hafnium(IV) nitride [C2/m, No. 12] by r2SCAN → total magnetic moment per atom 0.00 μB/atom